Simulation summary

Task: estimate the HSE06+BSE result for Rb$_{2}$ScAgCl$_{6}$ (space group Fm-3m).
Answer: binding energy E$_{b}$ of the lowest-energy direct exciton 1.140 eV, first bright exciton energy E$_{X}$ 3.894 eV and n at 589 nm including e–h interaction 1.872

Q: What does r²SCAN give for Sc$_{3}$In$_{3}$Ga$_{2}$N$_{8}$ (space group P2/m)?
A: The average distance between Ga and its 6 nearest neighbours is 2.203 Å.

Q: What does PET-OMAD-S (machine-learned potential) give for hcp Ba (space group P63/mmc) (started as Cmcm)?
A: The Debye temperature from elastic wave velocities is 89.76 K.
When Ba (phase not stated) is measured, the Debye temperature is 110 K (low temperature limit).

Task: estimate the DFT-LDA result for Li$_{2}$YGaTe$_{4}$ (space group I-4).
Answer: calculated band gap 1.50 eV

Q: What does PET-OMat-S (machine-learned potential) give for Au$_{2}$ZnSnTe$_{4}$ (space group I-42m)?
A: The formation energy from the elements is -0.19 eV/atom.

Q: What does PBEsol+SOC give for Ba$_{2}$CaRuSe$_{6}$ (space group I4/m)?
A: The average DOS within approximately ±0.2 eV of the Fermi level is 0.701 states/eV per atom, the largest single-site spin moment (m$_{max}$) is 0.109 μB and the maximum absolute m$_{orb}$ over all atomic sites is 0.033 μB.

Task: estimate the r2SCAN+D3(BJ) result for HfPt$_{2}$S$_{3}$Se$_{3}$ (space group Cm) (remark: without LO-TO splitting).
Answer: highest-frequency Γ mode without LO–TO splitting 337 cm^-1

Task: estimate the MS0 result for AgHg$_{2}$TlSe$_{2}$S$_{2}$ (space group Cm).
Answer: average volume per atom 27.5 Å³ per atom

Task: estimate the HSE result for Ba$_{2}$SrGa$_{2}$ (space group P-3m1).
Answer: second-order elastic constant C$_{33}$ 29.18 GPa, second-order elastic constant C$_{44}$ 11.91 GPa, Voigt-Reuss-Hill Poisson ratio ν$_{VRH}$ 0.274, polycrystalline longitudinal sound velocity 2.650 km s⁻¹, isotropic aggregate V$_{S}$ 1.478 km s⁻¹ and Debye temperature from elastic wave velocities 144.3 K

Task: estimate the HSE result for Cs$_{2}$K$_{2}$OBr$_{2}$ (space group I4/mmm).
Answer: calculated band gap 2.47 eV

Q: What does SG4 give for InAl$_{3}$P$_{2}$SbAs (space group Amm2) (at a pressure of 6 GPa)?
A: The calculated band gap is 0.00 eV.

Q: What does PBEsol+DMFT give for ZnMnSn (space group P4/nmm) (constrained to the MgMnSn lattice)?
A: The largest paramagnetic-state d-shell local moment at long times is 3.550 μB and the maximum instantaneous local moment of a d shell is 3.682 μB.

Q: What does LDA+SOC give for Pt5Au (space group P4/mmm) (remark: doubtful: it includes the strain energy of another functional's geometry)?
A: The formation energy from the elements is 0.03 eV/atom.

Q: What does GGA-PBEsol give for W$_{3}$Mo$_{2}$C$_{5}$ (space group P-6m2)?
A: The average volume per atom is 10.2 Å³ per atom.

Q: What does HSE give for rhombohedral germanium monotelluride (ε = +3% along [11-20], all other strain components zero)?
A: The calculated direct gap E$_{g}$,dir is 1.109 eV.

Task: estimate the r²SCAN result for Lu$_{4}$PAsBi$_{2}$ (space group P2/m).
Answer: lowest optical-branch frequency at the BZ center (negative for an imaginary mode) 57.64 cm^-1